Crystal & Case & Functional & Remark & ¹¹⁵In isotropic hyperfine coupling constant [MHz] & ¹¹⁵In A-tensor principal value (smallest by absolute value) [MHz] & Principal value of A(¹¹⁵In) with the second-largest magnitude [MHz] & Principal value of A(¹¹⁵In) with the largest magnitude [MHz] \\
\hline
amorphous InGaZnO$_4$ with a low mass density of 5.53 g cm⁻³ & In atom (neighbours O at 2.05, 2.09, 2.13, 2.16 and 2.26 Å; nearest metal Ga at 3.25 Å; 4.47 Å from the defect) at an O vacancy (charge +1; the missing O was bonded to 2 In and 1 Ga; nearest metals Ga at 1.9 Å, In at 1.9 Å, In at 2.5 Å, Zn at 3.2 Å and In at 3.5 Å) & r2SCAN & not checked against measurements; a learned potential made the glass; this method's Ga and In couplings were 30 to 70% too small in two measured radicals; the isotropic part lacks core polarization; this form is never the stable one in HSE06 & 84.9 & 81.7 & 82.0 & 91.1 \\
amorphous multicomponent oxide with In, Ga and Zn cations in a mole ratio of 2:1:3 & In atom (neighbours O at 2.09, 2.20, 2.21, 2.21, 2.25 and 2.27 Å; nearest metal Zn at 3.03 Å; 3.64 Å from the defect) at an O vacancy (charge +1; the missing O was bonded to 2 In and 2 Zn; nearest metals Zn at 2.0 Å, In at 2.0 Å, In at 2.4 Å, Zn at 2.8 Å and In at 3.4 Å) & r2SCAN & not checked against measurements; a learned potential made the glass; it may ionize in a larger cell; this method's Ga and In couplings were 30 to 70% too small in two measured radicals; the isotropic part lacks core polarization; this form is never the stable one in HSE06 & 117 & 116 & 117 & 118 \\
amorphous In-Ga-Zn oxide (In:Ga:Zn = 3:1:1) & In atom (neighbours O at 2.05, 2.10, 2.15, 2.22 and 2.22 Å; nearest metal Ga at 3.15 Å; 4.66 Å from the defect) at an O vacancy (charge +1; the missing O was bonded to 4 In; nearest metals In at 2.1 Å, In at 2.2 Å, In at 2.5 Å, In at 2.6 Å and In at 3.6 Å) & r2SCAN & not checked against measurements; a learned potential made the glass; the structure isn't a minimum in HSE06; this method's Ga and In couplings were 30 to 70% too small in two measured radicals; the isotropic part lacks core polarization; this form is never the stable one in HSE06 & 129 & 123 & 124 & 140 \\
amorphous In-Ga-Zn oxide (In:Ga:Zn = 4:2:3) & In atom (neighbours O at 2.08, 2.13, 2.15, 2.24 and 2.26 Å; nearest metal Zn at 3.05 Å; 5.62 Å from the defect) at an O vacancy (charge +1; the missing O was bonded to 2 In and 2 Zn; nearest metals In at 2.0 Å, Zn at 2.2 Å, Zn at 2.6 Å, In at 3.2 Å and In at 3.5 Å) & r2SCAN & not checked against measurements; a learned potential made the glass; it may ionize in a larger cell; this method's Ga and In couplings were 30 to 70% too small in two measured radicals; the isotropic part lacks core polarization; this form is never the stable one in HSE06 & 377 & 366 & 368 & 396 \\
amorphous multicomponent oxide with In, Ga and Zn cations in a mole ratio of 2:3:1 & In atom (neighbours O at 2.07, 2.08, 2.18, 2.27 and 2.29 Å; nearest metal In at 3.12 Å; 4.51 Å from the defect) at an O vacancy (charge +1; the missing O was bonded to 3 In; nearest metals In at 2.0 Å, In at 2.1 Å, In at 2.5 Å, Zn at 3.4 Å and Ga at 3.5 Å) & HSE06 on r2SCAN geometries & not checked against measurements; a learned potential made the glass; this method's Ga and In couplings were 30 to 70% too small in two measured radicals; the isotropic part lacks core polarization; this form is never the stable one in HSE06 & 149 & 147 & 147 & 153 \\
amorphous In-Ga-Zn oxide (In:Ga:Zn = 4:1:1) & In atom (neighbours O at 2.04, 2.08, 2.09 and 2.09 Å; H at 2.21 Å; nearest metal Zn at 3.12 Å; 2.21 Å from the defect) at interstitial H (charge 0; as H on metal; nearest metals Zn at 2.0 Å, In at 2.2 Å, Zn at 2.6 Å, In at 2.8 Å and In at 3.1 Å) & HSE06 on r2SCAN geometries & a learned potential made the glass; the structure isn't a minimum in HSE06; this method's Ga and In couplings were 30 to 70% too small in two measured radicals; the isotropic part lacks core polarization; this form is never the stable one in HSE06 & -300 & -276 & -309 & -315 \\
amorphous In-Ga-Zn oxide (In:Ga:Zn = 1:3:6) & In atom (neighbours O at 2.03, 2.18, 2.18, 2.22 and 2.38 Å; nearest metal Zn at 2.97 Å; 2.14 Å from the defect) at an O vacancy (charge +1; the missing O was bonded to 1 In, 1 Ga and 1 Zn; nearest metals Ga at 2.1 Å, In at 2.1 Å, Zn at 2.5 Å, Zn at 3.2 Å and Ga at 3.4 Å) & LAK on r2SCAN geometries & not checked against measurements; a learned potential made the glass; the isotropic part lacks core polarization; this form is never the stable one in HSE06 & 437 & 424 & 424 & 465 \\
a-In-Zn-O (cation ratio In:Zn = 1:2) & In atom (neighbours O at 2.08, 2.12, 2.18 and 2.27 Å; nearest metal Zn at 2.93 Å; 2.02 Å from the defect) with the most spin in its sphere at an O vacancy (charge +1; the missing O was bonded to 1 In and 2 Zn; nearest metals Zn at 1.9 Å, In at 2.0 Å, Zn at 2.9 Å, Zn at 3.3 Å and Zn at 3.4 Å) & LAK on r2SCAN geometries & not checked against measurements; a learned potential made the glass; it may ionize in a larger cell; the isotropic part lacks core polarization; this form is never the stable one in HSE06 & 2478 & 2418 & 2422 & 2592 \\
amorphous In-Ga-Zn oxide (In:Ga:Zn = 1:1:4) & In atom (neighbours O at 2.11, 2.12, 2.13, 2.25 and 2.25 Å; nearest metal Ga at 3.25 Å; 4.98 Å from the defect) at an O vacancy (charge +1; the missing O was bonded to 4 Zn; nearest metals Zn at 1.9 Å, Zn at 1.9 Å, Zn at 2.7 Å, Zn at 2.7 Å and Zn at 3.4 Å) & HSE06 on r2SCAN geometries & not checked against measurements; a learned potential made the glass; it may ionize in a larger cell; this method's Ga and In couplings were 30 to 70% too small in two measured radicals; the isotropic part lacks core polarization; this form is never the stable one in HSE06 & 88.0 & 86.0 & 86.0 & 92.0 \\
amorphous multicomponent oxide with In, Ga and Zn cations in a mole ratio of 2:1:1 & In atom (neighbours O at 2.10, 2.13, 2.15, 2.22 and 2.23 Å; nearest metal Ga at 2.99 Å; 4.42 Å from the defect) at an O vacancy (charge +1; the missing O was bonded to 3 In; nearest metals In at 1.8 Å, In at 2.1 Å, In at 2.3 Å, In at 3.1 Å and Ga at 3.3 Å) & LAK on r2SCAN geometries & not checked against measurements; a learned potential made the glass; it may ionize in a larger cell; the isotropic part lacks core polarization; this form is never the stable one in HSE06 & 300 & 293 & 293 & 314 \\
amorphous In-Ga-Zn oxide (In:Ga:Zn = 1:2:1) & In atom (neighbours O at 2.03, 2.06, 2.08 and 2.12 Å; nearest metal Zn at 3.11 Å; 2.55 Å from the defect) at an O vacancy (charge +1; the missing O was bonded to 1 In, 1 Ga and 1 Zn; nearest metals Ga at 1.9 Å, Zn at 2.3 Å, In at 2.5 Å, Ga at 3.2 Å and Zn at 3.2 Å) & r2SCAN & not checked against measurements; a learned potential made the glass; this method's Ga and In couplings were 30 to 70% too small in two measured radicals; the isotropic part lacks core polarization; this form is never the stable one in HSE06 & 269 & 263 & 264 & 279 \\
amorphous In-Ga-Zn oxide (In:Ga:Zn = 1:1:2) & In atom (neighbours O at 2.09, 2.14, 2.14, 2.14, 2.27 and 2.59 Å; nearest metal In at 3.03 Å; 3.8 Å from the defect) at an O vacancy (charge +1; the missing O was bonded to 1 In, 1 Ga and 2 Zn; nearest metals Zn at 1.8 Å, Zn at 2.1 Å, In at 2.1 Å, Ga at 2.4 Å and Zn at 3.5 Å) & LAK on r2SCAN geometries & not checked against measurements; a learned potential made the glass; it may ionize in a larger cell; the isotropic part lacks core polarization; this form is never the stable one in HSE06 & 70.0 & 69.0 & 70.0 & 71.0 \\
a-In-Ga-O (cation ratio In:Ga = 1:1) & In atom (neighbours O at 2.13, 2.14, 2.14, 2.15, 2.21 and 2.42 Å; nearest metal Ga at 2.93 Å; 4.98 Å from the defect) at an O vacancy (charge +1; the missing O was bonded to 1 In and 2 Ga; nearest metals Ga at 1.7 Å, In at 1.9 Å, Ga at 2.5 Å, Ga at 3.3 Å and In at 3.4 Å) & LAK on r2SCAN geometries & not checked against measurements; a learned potential made the glass; the isotropic part lacks core polarization; this form is never the stable one in HSE06 & 48.0 & 45.9 & 46.2 & 52.0 \\